| formula | symmetry | case | theory | remark | atomic volume [Å3/atom] |
|---|---|---|---|---|---|
| triclinic C₂ClNO | No. 2 | 3 GPa | PET-OMAD-S+D3(BJ) (machine-learned potential) | - | 14 |
| CaMn2Sb2 | P21/m | - | HSE06 | doubtful | 26 |
| Ti2CoIr3 | R-3m | - | PBEsol | - | 15 |
| Ge2Bi2Te5 | R3m | - | r2SCAN+rVV10 | - | 32 |
| orthorhombic Al₆PSb₅ | No. 25 | - | PET-OMat-S (machine-learned potential) | - | 28 |
| orthorhombic dibarium germanate (Ba₂GeO₄) | No. 62 | - | r²SCAN | - | 17 |
| rhombohedral Sn₃Si₄C₃ | No. 160 | (0001)-plane biaxial strain: +2% | LDA | - | 17 |
| trigonal Pb₂In₇ | No. 162 | - | PBEsol | - | 27 |